Calculated properties

When Ag3Cu3Mo2 (space group Amm2, #38) is calculated with AM05, the DOS near EF (about ±0.2 eV) is 0.867 states/eV per atom.
When Ba2O6SnTa (space group P4/mmm, #123) (-1.5% uniaxial strain parallel to [110]) is calculated with HISS, the DOS near EF (about ±0.2 eV) is 0.082 states/eV per atom, the E_strain is 2.408 meV per atom and the applied uniaxial stress (σ > 0 for tension) is -3.663 GPa.
When 3R-niobium diselenide (-0.5% uniaxial strain parallel to [11-20]) is calculated with r2SCAN+D3(BJ), the DOS near EF (about ±0.2 eV) is 0.910 states/eV per atom, the mean Fermi velocity ⟨vF⟩ is 2.368 10⁵ m/s, the E_strain is 0.210 meV per atom and the applied uniaxial stress (σ > 0 for tension) is -0.680 GPa.
When AlCa3Li2 (space group P4/mmm, #123) is calculated with rev-vdW-DF2, the DOS near EF (about ±0.2 eV) is 0.729 states/eV per atom.
When Ca2Rh3Ni (space group R-3m) is calculated with r²SCAN, the DOS near EF (about ±0.2 eV) is 0.817 states/eV per atom.
When Heusler Ru2SnTi is calculated with SOGGA11, the DOS near EF (about ±0.2 eV) is 0.167 states/eV per atom and the mean Fermi velocity ⟨vF⟩ is 1.843 10⁵ m/s.
We ran HSE06 on MgPd5 (space group Cmmm) (+2.4% biaxial strain in the (001) plane, other dimensions held) and found that its DOS near EF (about ±0.2 eV) is 0.629 states/eV per atom, its E_strain is 15.58 meV per atom and its average in-plane normal stress (+ tensile, − compressive) is 6.386 GPa.
When HfLu3Pd4 (space group Cm, #8) (+0.8% uniaxial strain parallel to [001]) is calculated with MGGAC, the DOS near EF (about ±0.2 eV) is 0.556 states/eV per atom.
We ran OFR2 on MoTa3 (space group Immm, #71) (keeping the Zr3Mo lattice) and found that its DOS near EF (about ±0.2 eV) is 1.079 states/eV per atom and its mean Fermi velocity ⟨vF⟩ is 3.856 10⁵ m/s.
We ran r2SCAN+SOC on AuPdRhZr (space group Pmmm, #47) and found that its DOS near EF (about ±0.2 eV) is 0.188 states/eV per atom and its mean Fermi velocity ⟨vF⟩ is 3.607 10⁵ m/s.
We ran r2SCAN+SOC on BaAg2Sn2 (space group I4/mmm) and found that its DOS near EF (about ±0.2 eV) is 0.353 states/eV per atom.
We ran BEEF-vdW on GePtTa (space group P21/m, #11) (keeping the VPtGe lattice) and found that its DOS near EF (about ±0.2 eV) is 0.352 states/eV per atom.
We ran HSE06 on Ge4Si3Ta (space group R3m, #160) and found that its DOS near EF (about ±0.2 eV) is 0.368 states/eV per atom.
We ran r2SCAN+SOC on Mn2AuGe (space group P4/mmm) and found that its DOS near EF (about ±0.2 eV) is 0.375 states/eV per atom, its maximum atom-resolved spin moment is 4.040 μB and its magnitude of the largest atomic orbital magnetic moment is 0.024 μB.
When MgNi2In (space group P4/mmm) is calculated with rev-vdW-DF2, the DOS near EF (about ±0.2 eV) is 0.592 states/eV per atom and the mean Fermi velocity ⟨vF⟩ is 5.015 10⁵ m/s.
When RhW3 (space group Pm-3m, #221) is calculated with LDA, the DOS near EF (about ±0.2 eV) is 0.997 states/eV per atom and the mean Fermi velocity ⟨vF⟩ is 5.819 10⁵ m/s.
When Ga2Pd (space group I4/mcm, #140) is calculated with HSE12s, the DOS near EF (about ±0.2 eV) is 0.321 states/eV per atom.
We ran PBEsol on Ga7Al (space group Fm-3m) and found that its DOS near EF (about ±0.2 eV) is 0.398 states/eV per atom.
We ran HSE06 on Cd3SnS4 (space group P4/mmm) (on the lattice of Pb3SnS4) and found that its DOS near EF (about ±0.2 eV) is 0.057 states/eV per atom.
We ran WC on Cu3Au-type HfPt3 and found that its DOS near EF (about ±0.2 eV) is 0.064 states/eV per atom.
When Ba3Ca (space group Fm-3m) is calculated with PBEsol, the DOS near EF (about ±0.2 eV) is 1.637 states/eV per atom, the directionally averaged bare plasma frequency is 2.359 eV and the mean ρ0 × λ over crystal directions is 24.40 10⁻¹⁶ Ω m².
We ran HSE06 on GaPtScTi (space group P4mm, #99) and found that its DOS near EF (about ±0.2 eV) is 0.455 states/eV per atom, its mean Fermi velocity ⟨vF⟩ is 3.082 10⁵ m/s, its VRH shear modulus G is 58.43 GPa, its Young's modulus (Voigt–Reuss–Hill average) is 152.1 GPa, its elastic stiffness c11 is 170.7 GPa and its elastic stiffness c12 is 89.13 GPa.
When Mg5Pd (space group P-62m, #189) is calculated with WC, the DOS near EF (about ±0.2 eV) is 0.374 states/eV per atom.
When AgGeP3Si (space group Cm, #8) is calculated with LDA, the DOS near EF (about ±0.2 eV) is 0.100 states/eV per atom.
When CaCu2P (space group I-4m2, #119) is calculated with LDA, the DOS near EF (about ±0.2 eV) is 0.475 states/eV per atom, the mean Fermi velocity ⟨vF⟩ is 3.992 10⁵ m/s, the directionally averaged bare plasma frequency is 3.752 eV and the mean ρ0 × λ over crystal directions is 15.68 10⁻¹⁶ Ω m².
We ran PBEsol on In2GaAsBi2 (space group I-4m2) (on the lattice of In2GaAsSb2) and found that its DOS near EF (about ±0.2 eV) is 0.063 states/eV per atom.
When NbCdBr4 (space group C2/m) is calculated with r2SCAN+D3(BJ), the DOS near EF (about ±0.2 eV) is 0.592 states/eV per atom.
We ran WC on AlO4Pt (space group Cmmm, #65) and found that its DOS near EF (about ±0.2 eV) is 0.422 states/eV per atom.
We ran r²SCAN on Mo3V2Zr (space group Cmmm, #65) (keeping the TiV2Mo3 lattice) and found that its DOS near EF (about ±0.2 eV) is 0.929 states/eV per atom, its directionally averaged bare plasma frequency is 7.159 eV and its mean ρ0 × λ over crystal directions is 5.993 10⁻¹⁶ Ω m².
When Co2FeSn3 (space group Cmmm, #65) is calculated with r²SCAN (remark: not the ground state; doubtful: it relaxed to a cell whose proportions differ from the given one's by over 8%), the DOS near EF (about ±0.2 eV) is 0.504 states/eV per atom, the spin polarisation near the Fermi level is 10.21 % and the maximum atom-resolved spin moment is 2.730 μB.
When HfNbSi6Ta (space group P2, #3) is calculated with r²SCAN, the DOS near EF (about ±0.2 eV) is 0.209 states/eV per atom.
We ran MS-B86bl on SiSn9 (space group R3m, #160) and found that its DOS near EF (about ±0.2 eV) is 0.055 states/eV per atom.